Simulation summary

Task: estimate the ωB97M-V/SMD//B3LYP-D4 result for the aqueous cleavage of the Al-O bond of [Al(OH)3-OSi(OH)3]⁻ (a cluster model of a silicate of Al) by H2O2 (keeping its O-O bond) (3 further explicit waters, etchant at 1 mol/L, a path on which the metal first binds the new group) (remark: this method missed its lab check; the metal has fewer neighbors than in many solids, so may react far more easily than its film; the metal may hold too few waters; ωB97M-V's barriers on metals are below measured ones; forms with a further bridge, which can be much lower, were left out).
Answer: log10(k_Eyring/s⁻¹) per bond at 25 °C with 1 mol/L etchant 0.1

Q: What does harmonic transition-state theory on rev-vdW-DF2 give for the reaction Mo(N(CH3)2)4* → Mo(CH3NCH2)(N(CH3)2)3* + H* on Si-terminated tetragonal MoSi2(112) precovered with 4.8 I per nm² (1.65 nm² cell) (remark: this method missed its lab check on clean surfaces' barriers; includes a transfer of charge that depends on the cell, and is probably overstated; the layer rearranges into a higher form than its reference, and a lower one may exist; may be too fast, as any rise to the separated fragments isn't counted)?
A: The log10 k_fwd (s⁻¹) at 200 °C is 0.2, the log10 k_fwd (s⁻¹) at 300 °C is 2.3 and the log10 k_fwd (s⁻¹) at 400 °C is 3.9.

Q: What does ωB97M-V//r2SCAN+rVV10 give for the reaction Al(CH3)2* → AlCH3* + CH3* (decomposition of an adsorbed fragment; the group's CH3 moves to a surface Ga atom that is bonded to its site, and its Al atom bonds to a surface As atom that is two bonds from its site) at two bonded surface atoms (Ga-CH3 and As-Al(CH3)2) on otherwise clean GaAs(110) (1.35 nm² cell) (remark: r2SCAN+rVV10 missed its lab check on barriers; the surface rearranged as it relaxed)?
A: The forward barrier from the beginning of the reaction path is 0.53 eV and the reverse reaction barrier is 0.12 eV.

Q: What does r2SCAN-D4/SMD//B3LYP-D4 give for the SiH(GeH3)2-GeH3 + OH⁻ + N(CH3)4⁺ reaction (aqueous, Si-Ge cleavage, SiGe cluster model) (3 further explicit waters, etchant at 1 mol/L, its parts already together, associative path) (remark: this method missed its lab check; no saddle was found, so a constrained structure stands in for it)?
A: The Gibbs free energy change ΔG on going from the separated reactants to the second TS (Si–Ge scission) at 25 °C is 45.9 kJ mol⁻¹.

Q: What does DFT (r2SCAN) give for a silicon dangling bond back-bonded to three O atoms with an Cl atom added, near the interface of SiO2 on silicon(001) (model 2) (2.6 Å into the amorphous SiO2 from interface 1) (remark: one site in one model; the site was built around H, so may be tight; a lower structure may be missing; not checked against measurements)?
A: The passivation energy E_pass vs. molecular Cl2 (EF = Ev + Eg/2 of Si, exothermic if negative) is -3.32 eV and the passivation energy with HCl, releasing 1/2 H2 (negative if exothermic, Fermi level at Si midgap) is -2.35 eV.

Task: estimate the DFT (r2SCAN) result for an extra Ag atom in hydrogenated amorphous silicon nitride (SiN:H) with 20% H (charge -1, mean over cells' lowest sites) (remark: this method missed its lab check; the glass is a bond-switching model).
Answer: NN distance around Ag 1.84 Å

Q: What does binary-encounter-Bethe (BEB) theory on G0W0 levels//ωB97X-D3(BJ) give for gaseous SiMeBr3 (name: tribromo(methyl)silane) (remark: not checked against measurements)?
A: The k_ion (Maxwellian electrons, kBT = 2 eV) is 4.8e-16 m³/s, the k_ion (Maxwellian electrons, kBT = 3 eV) is 4.3e-15 m³/s, the k_ion (Maxwellian electrons, kBT = 5 eV) is 2.9e-14 m³/s and the k_ion (Maxwellian electrons, kBT = 10 eV) is 1.4e-13 m³/s.

Q: What does rev-vdW-DF2 give for cyclo[C(CH3)N(CH3)SiHN(CH3)] adsorbed on Ni(111) (remark: some starts fell apart, so it may be short-lived)?
A: The Si–H bond distance in the adsorbate is 1.50 Å.

Task: estimate the r2SCAN+rVV10 on rev-vdW-DF2 geometries result for an ordered monolayer of the carboxylic acid C11H5F17O2 (R-COOH → RCOO* + ½ H2, R = 1H,1H,2H,2H-perfluorodecyl) on (0001) face of bare titanium (remark: not checked against measurements; r2SCAN+rVV10's magnetism here may be an artefact; a small difference, which magnifies errors; at one density or more, a carboxylate has bent over, and binds through its carbon too; at one density or more, without spin, though the layer may be magnetic).
Answer: energy change per molecule added on taking the packing density from 2.25 to 2.69 per nm² (negative if energy is released) -6.3 eV and energy change per molecule added on taking the packing density from 2.69 to 3.37 per nm² (negative if energy is released) -6.3 eV

Task: estimate the rev-vdW-DF2 result for the surface reaction CH3CH(CH3)NC(CH3)N(ads) → CH3C(CH3)NC(CH3)N(ads) + H(ads) on NiAl(110) (Al/Ni termination, Al precoverage 12.8 nm⁻²) (0.94 nm² cell) (remark: the surface itself rearranges).
Answer: breaking C-H bond distance at the TS 1.80 Å, abs(ν_imag) at the TS, rigid slab 518 1/cm, q_Bader(ads) at the TS -1.90 e and ZPE correction to Ea,fwd -0.19 eV

Task: estimate the PBE0-D4//rev-vdW-DF2 result for solid Cd(diglyme)(hfac)2 (molecular crystal, space group P-1, 4 formula units per primitive cell) (remark: the same calculation in rev-vdW-DF2 missed its lab check on differences between like compounds).
Answer: electronic sublimation energy (no vibrational corrections) 117.8 kJ mol⁻¹, solid-to-gas enthalpy change at 298 K 111.7 kJ mol⁻¹ and D4 dispersion contribution to the static sublimation energy 121.4 kJ mol⁻¹

Q: What does LAK ΔSCF on r2SCAN geometries give for the nearest metal to an H on metal at an O vacancy holding one H (charge -1; with two electrons trapped on metals) in amorphous InGaZnO_x (In/Ga/Zn molar ratio 3/1/1) (remark: not checked against measurements; a learned potential made the glass; without the cell's charged background, about 0.2 eV higher per unit of positive charge; most sites may ionize in a larger cell; some sites aren't minima in HSE06; some sites include a lasting rearrangement of the glass; most sites are probably less stable than at charge +1)?
A: The average Zn 2p chemical shift at 14 zinc sites from the mean zinc binding energy in the defect-free film is -0.02 eV, the minimum Zn 2p core-level binding-energy shift over 14 Zn sites (relative to the Zn mean in the defect-free film) is -0.39 eV, the Zn 2p BE shift vs. the defect-free film's Zn mean (highest of 14 sites occupied by Zn) is 0.86 eV, the average Zn 2p BE shift for the 9 sites with 3 O and 1 H nearest neighbors (vs. the Zn mean in the defect-free film) is -0.02 eV and the average Zn 2p BE shift for the 4 sites with 4 O and 1 H nearest neighbors (vs. the Zn mean in the defect-free film) is -0.02 eV.

Task: estimate the rev-vdW-DF2 result for the reaction cyclo[CH(SiCl3)CHCHCHCH]* → (Cp)* + SiCl3* on Si/Ti-terminated Ti5Si3(0001) (remark: not checked against measurements; the program warned about an electronic state).
Answer: ΔE_rxn (species adsorbed separately) -2.57 eV

Q: What does transition-state theory on RPBE with rev-vdW-DF2's prefactor give for an individual Ag atom on an uncovered RuAl(110) substrate (remark: the same calculation in r2SCAN+rVV10 missed its lab check on barriers)?
A: The jump rate per path along the easiest diffusion direction at 25 °C is 2.3e+08 s⁻¹, the jump rate per path along the easiest diffusion direction at 100 °C is 1.2e+09 s⁻¹, the jump rate per path along the easiest diffusion direction at 250 °C is 7.3e+09 s⁻¹ and the jump rate per path along the easiest diffusion direction at 400 °C is 2e+10 s⁻¹.

Q: What does PBE0-D3(BJ)//ωB97X-D3(BJ) give for the reactant complex (RC) of WOF4 + (CH3)3CNH2 → WO((CH3)3CNH)F3 + HF, a gas-phase protolysis (singlet) (remark: not checked against measurements)?
A: The 298 K enthalpy referenced to the isolated reactants is -113.9 kJ mol⁻¹.

Task: estimate the DD-PBE0 result for interstitial H in amorphous In-Ga-Zn oxide (In:Ga:Zn = 5:1:6) (162-atom sample no. 2, Fermi level at the conduction band minimum, against ½H2) (remark: a learned potential made the glass; not checked against measurements).
Answer: formation energy of the most favorable site in the +1 charge state -0.89 eV

Task: estimate the DFT (r2SCAN) result for Ir migration by the vacancy mechanism in Ti2CN in I41/amd (an ordered alloy, on Ti's site, paired with a vacancy of Ti).
Answer: net atomic charge of Ir from Bader analysis, lowest-energy state 0.79 e, magnetic moment of Ir in the lowest-energy state 0 Bohr magnetons, relaxation volume Ω_rel of the lowest-energy state -1.2 Å^3, shortest Ir-C distance in the lowest-energy state 2.03 Å and shortest Ir-N distance in the lowest-energy state 2.15 Å

Q: What does DFT (r2SCAN) give for an O atom (bonded to 1 In, 1 Ga and 1 Zn; 2.66 Å from the defect) at an O vacancy with one H 6.0 Å away (charge -1; as H on metal; the missing O was bonded to 1 In and 2 Ga; the metals nearest to the vacant site are In at 2.0 Å, Zn at 2.3 Å, Ga at 2.5 Å, Ga at 3.0 Å and In at 3.1 Å) in amorphous In-Ga-Zn oxide (In:Ga:Zn = 2:3:1) (remark: not checked against measurements; a learned potential made the glass; it may ionize in a larger cell; metals trap two of the electrons, and in HSE06 such forms are almost never as stable as charge +1; without the cell's charged background, about 0.2 eV higher per unit of positive charge; with the core hole its sign may differ)?
A: The initial-state O 1s binding energy relative to the average for oxygen in the defect-free film is -0.82 eV and the change in the atom's initial-state O 1s binding energy on introducing the defect is -0.03 eV.

Q: What does rev-vdW-DF2 give for the band of the B-B stretch of BH2 bonded to B (mixed with the skeletal bend at Si bonded to B and three Si; one mode per cell) at the reacting site after the step Si-H* + B2H6 → Si-B2H5* + H2 on Si(100)-(2×1)-H phase with all dimers doubly occupied as H–Si–Si–H (1.2 nm² cell) (remark: the product may have lower forms)?
A: The ν̃_harm is 798 1/cm.

Task: estimate the DFT-PBEsol result for rutile TiO2 with 1 Bi for Ti and 1 interstitial H in 16 formula units (lowest arrangement found, stress-free, space group P1, the ideal rutile cell's axes a ≤ b) (remark: not checked against measurements; the rutile cell can't hold a distortion that may lower it).
Answer: cell parameter a 4.606 Å, length of lattice vector b 4.684 Å, length of lattice vector c 2.988 Å, cell volume divided by the number of formula units 32.23 Å^3 and largest cell-angle deviation Δθ_max from 90° 1.0 °

Q: What does hybrid DFT (HSE06) give for interstitial Fe in ceria (CeO2) in Fm-3m (with the pure elements as reservoirs) (remark: a lower state may be missing; a hybrid suits this metal reservoir poorly; not checked against measurements)?
A: The formation energy in the +1 charge state with the Fermi level at the valence band maximum is -1.39 eV and the formation energy in the 0 charge state with the Fermi level at the valence band maximum is 1.64 eV.

Task: estimate the LAK with a full core hole on r2SCAN geometries result for an O atom (of a hydroxyl; neighbours Ga at 1.98 Å (which has 4 O), Zn at 2.05 Å (4 O), In at 2.23 Å (6 O); H at 1.023 Å; 1.02 Å from the defect) at interstitial H (charge +1; as a hydroxyl; nearest metals Zn at 2.4 Å, Ga at 2.5 Å, In at 2.6 Å, In at 2.8 Å and In at 2.9 Å) in amorphous InGaZnO_x (In/Ga/Zn molar ratio 4/1/1) (1 eV broadening, energy scale calibrated to ZnO's measured peak) (remark: not checked against measurements; a learned potential made the glass).
Answer: absolute height of the 1st of 3 peaks in the oxygen K-edge absorption spectrum 0.93 Mb, oxygen K-edge photoabsorption cross section at peak 2 of 3 1.06 Mb and photoabsorption cross-section σ at the 3rd of 3 O K-edge peaks 1.31 Mb

Q: What does TASK on r2SCAN geometries give for In2O3 (Ia-3) doped with yttrium to 4.8×10²⁰ cm⁻³ (1.56% of the indium sites) (periodic array of neutral dopants, site beside 6 O, at the undoped r2SCAN lattice, site symmetry 2, no spin-orbit coupling) (remark: not checked against measurements; another form is close in energy, and other methods may prefer it)?
A: The relative conduction band velocity at EF assuming one electron per dopant (doped over undoped, with the dopant-array band-folding correction) is 0.99, the spectral weight of the unfolded conduction band at the hypothetical EF for n = N_dopant is 98 %, the Y contribution to the conduction band at the energy reached by filling it with one electron per dopant is 0.2 % and the fraction of the conduction band on the replaced host atom prior to doping, at the filling level for one electron per dopant is 0.9 %.

Q: What does transition-state theory on RPBE with r2SCAN+rVV10's prefactor give for a single Co adatom on the Mo(110) surface whose outermost layer is one-quarter Ge (remark: not checked against measurements; the added element's arrangement is assumed)?
A: The jump rate per path along the easiest diffusion direction at 25 °C is 510 s⁻¹, the jump rate per path along the easiest diffusion direction at 100 °C is 46000 s⁻¹, the jump rate per path along the easiest diffusion direction at 250 °C is 7.8e+06 s⁻¹ and the jump rate per path along the easiest diffusion direction at 400 °C is 1.3e+08 s⁻¹.